Simulation summary

Task: estimate the DD-r²SCANH with spin-orbit coupling result for Ba2GeS4 (Pnma).
Answer: minimum direct energy gap less the fundamental gap with the dielectric-dependent hybrid DD-r²SCANH 0.00 eV

Task: estimate the r²SCAN, without spin-orbit coupling, over all directions result for CuHg2GaS4 (I-4).
Answer: me* 0.06 mₑ

Task: estimate the r²SCAN result for Zr2ZnAs (P21/m).
Answer: crystallographic density Dx 7.22 g/cm^3, formation energy ΔEcp relative to the most competing phases 39 meV/atom, cohesive energy 4.78 eV per atom and density of states at the Fermi energy 0.44 per eV per atom

Task: estimate the r²SCAN result for Mn2FeAl3(103) surface (P4/mmm).
Answer: E_surf 1.59 J m-2

Task: estimate the r²SCAN+rVV10 result for HgBiAs (P3m1).
Answer: incompressibility 30 GPa

Task: estimate the the study of adsorption in BEEF-vdW (on RPBE's structures) result for IrCu2(11-2) surface (C2/m).
Answer: BEEF-vdW error estimate for E_ads(H) 0.09 eV, BEEF-vdW uncertainty in the adsorption energy of CO 0.14 eV and BEEF-vdW ensemble uncertainty in the adsorption energy difference between H and CO 0.08 eV

Task: estimate the r²SCAN+rVV10 result for Cu2HgSiSe2S2 (C2).
Answer: incompressibility 77 GPa

Q: What does r²SCAN+rVV10 give for Ag8WSb7S8 (Cm)?
A: The ΔEf is 0.04 eV per atom.

Q: What does r²SCAN give for Hf3C2O(01-12) surface (P-3m1) (slab: large)?
A: The F adsorption energy (r2SCAN) is -3.10 eV.

Q: What does learned potential, on a structure that it relaxed and DFT didn't give for MnFe4Si3(001) surface (Amm2) (slab: large)?
A: The adsorption energy of COOH predicted by a machine-learned interatomic potential on its own optimized structure, with no DFT optimization is -0.83 eV, the adsorption energy of HCOO predicted by a machine-learned interatomic potential on its own optimized structure, with no DFT optimization is -1.68 eV and the adsorption energy of COOH relative to that of HCOO from a machine-learned interatomic potential (geometry optimized with the potential, not with DFT) is 0.851 eV.

Task: estimate the r²SCAN result for LaSi2P6 (Cmc21).
Answer: magnetic moment per atom 0.00 μB per atom

Q: What does r²SCAN give for WCo3(11-21) surface (P-6m2)?
A: The electron work function is 4.11 eV.

Task: estimate the r²SCAN result for Ti5CO2N2 (R-3m).
Answer: crystallographic density Dx 5.30 g/cm^3, formation energy ΔEcp relative to the most competing phases 45 meV/atom, cohesive energy 6.71 eV per atom and density of states at the Fermi energy 0.51 per eV per atom

Q: What does r²SCAN+rVV10 give for Ca5Nb4O15(10-13) surface (P-3m1)?
A: The E_surf is 0.95 J m-2.

Q: What does r²SCAN+rVV10 give for TaVC(01-12) surface (P3m1)?
A: The E_surf is 3.24 J m-2.

Task: estimate the r²SCAN result for Ba3Ga2O6 (Ccce).
Answer: crystallographic density Dx 6.07 g/cm^3, formation energy ΔEcp relative to the most competing phases 65 meV/atom and cohesive energy 5.18 eV per atom